Calculated properties

Q: What does r2SCAN+rVV10 give for the (33-1) face of Hg2ZnSe3 (space group Cc)?
A: The surface formation energy is 0.38 J/m².

Q: What does r2SCAN+rVV10 give for the (11-20) face of La5Sb3 (space group P63/mcm)?
A: The surface formation energy is 1.07 J/m².

Q: What does DFT (r2SCAN) give for the (010) face of Hf3Co2Zn3 (space group Cmcm)?
A: The surface formation energy is 1.38 J/m².

Q: What does DFT (r2SCAN) give for the (001) face of KCuO (space group I4/mmm)?
A: The surface formation energy is 0.34 J/m².

Q: What does DFT (r2SCAN) give for the (101) face of MgRh3 (space group Imm2)?
A: The surface formation energy is 1.92 J/m².

Q: What does DFT (r2SCAN) give for the (114) face of Fe5Ga2Si (space group I4/mmm)?
A: The surface formation energy is 1.51 J/m².

Q: What does r2SCAN+rVV10 give for the (11-20) face of SrMo3Te3 (space group P63/m)?
A: The surface formation energy is 0.57 J/m².

Task: estimate the r2SCAN+rVV10 result for the (10-14) face of CdAlBiTe (space group R3m).
Answer: surface formation energy 0.58 J/m²

Task: estimate the r2SCAN+rVV10 result for the (112) surface of In3SbSe2 (space group I4/mmm).
Answer: surface formation energy 0.51 J/m²

Task: estimate the DFT (r2SCAN) result for the (110) surface of Zn2Ge3O8 (space group P4332).
Answer: surface formation energy 1.24 J/m²

Task: estimate the r2SCAN+rVV10 result for the (01-1) face of Hg8Cd3VTe12 (space group P1) (remark: perhaps lowered by a distortion).
Answer: surface formation energy 0.37 J/m²

Q: What does DFT (r2SCAN) give for the (111) surface of Pt5Se8 (space group F-43m)?
A: The surface formation energy is 0.57 J/m².

Task: estimate the DFT (r2SCAN) result for the (321) face of V6CoRh (space group Pm-3).
Answer: surface formation energy 3.02 J/m²

Q: What does DFT (r2SCAN) give for the (211) surface of ZrCr5P3 (space group P21/m)?
A: The surface formation energy is 1.41 J/m².

Q: What does DFT (r2SCAN) give for the (213) face of Ni3Zn (space group I4/mmm)?
A: The surface formation energy is 2.08 J/m².

Task: estimate the r2SCAN+rVV10 result for the (11-1) face of Li4Sr3Si2N6 (space group C2/m).
Answer: surface formation energy 1.10 J/m²

Q: What does DFT (r2SCAN) give for the (111) face of Na2Zn2O3 (space group P43212)?
A: The surface formation energy is 0.85 J/m².

Task: estimate the DFT (r2SCAN) result for the (10-1) face of Ca8Ta11NbO38 (space group P2).
Answer: surface formation energy 1.03 J/m²

Task: estimate the DFT (r2SCAN) result for the (331) face of Co2TaAl (space group Fm-3m).
Answer: surface formation energy 3.02 J/m²

Task: estimate the r2SCAN+rVV10 result for the (21-34) surface of PbSnTeSe (space group R3m).
Answer: surface formation energy 0.40 J/m²

Task: estimate the r2SCAN+rVV10 result for the (110) face of Zn2OS (space group I-42d).
Answer: surface formation energy 0.87 J/m²

Q: What does DFT (r2SCAN) give for the (212) face of Cu16Zn8SnGe7S32 (space group P-42m) (remark: may be polar)?
A: The surface formation energy is 0.60 J/m².

Task: estimate the DFT (r2SCAN) result for the (010) face of Sc5Te3 (space group Pnma).
Answer: surface formation energy 0.62 J/m²

Task: estimate the r2SCAN+rVV10 result for the (013) face of Fe4Ni3 (space group P-1).
Answer: surface formation energy 2.63 J/m²